Simulation summary

Compound  Space group  Functional  Bulk modulus [GPa]
PbHfS3  Pnma  r2SCAN meta-GGA  32